Crystal  Space group  Case  Functional  Density of states within about 0.2 eV of the Fermi level [states/eV per atom]
AgZn4 (110) surface  No. 12  film 10.5 angstroms in thickness  GGA-PBEsol  0.302
In2GaTe2Se  I4mm  (100) surface, 4.2 Å film  GGA-PBEsol  0.444
HgSbAs (11-20) surface  No. 160  film 3.9 angstroms in thickness  TM  0.342
Ti2NbCN2 (110) surface  No. 107  film 4.3 angstroms in thickness  HSE12+SOC  0.226